{"compound": "4H-SiC", "space_group": "P63mc", "system": "Mg on Si's site next to interstitial F, 4H polytype, charge +1, C1 but nearly Cs symmetry, local vibrational mode: the 2nd highest of 5, mostly of atoms other than the defect's F and Mg, in a phonon gap", "method": "PBEsol at r2SCAN's lattice", "remark": "its lab check passed, but had no case like this; the ground state's spin is unsure", "harmonic wavenumber [cm-1]": 678}
{"compound": "GaN", "system": "defect pair of substitutional In on the Ga site and F at an interstitial site, charge -1, Cs symmetry, local vibrational mode: the highest of 7 found about its light atoms, mostly of atoms other than the defect's F", "method": "PBEsol at r2SCAN's lattice", "remark": "further local modes may be missing", "harmonic wavenumber [cm-1]": 803}
{"compound": "bare Ru(0001)", "system": "band of the Ru-F stretch of F bonded to Ru and W (mixed with the Ru-W stretch of W bonded to four F and three Ru; one mode per cell) at the reacting site before the step WF4* → WF3* + F* (earlier: WF6 dissociates at its bond to F, then the fragment gives F to the face), 1.0 nm² cell", "method": "rev-vdW-DF2", "remark": "such values missed their lab check in r2SCAN+rVV10", "harmonic wavenumber [cm-1]": 287}
{"compound": "β-Si3N4(0001) covered with NH2 (6.0 nm⁻²) and NH (6.0 nm⁻²)", "system": "band of the C-C stretch of CH bonded to two C and Ru (mixed with the skeletal bend at CH bonded to two C and Ru; C-C stretch of CH2 bonded to two C; the lower in wavenumber of 2 such; one mode per cell) at the reacting site after the step Ru(chd)(CO)3 → Ru(chd)(CO)2* + CO (chd = 1,3-cyclohexadiene), cell area 1.5 nm²", "method": "r2SCAN+rVV10", "remark": "such values missed their lab check in r2SCAN+rVV10; the product may have lower forms", "harmonic wavenumber [cm-1]": 1011}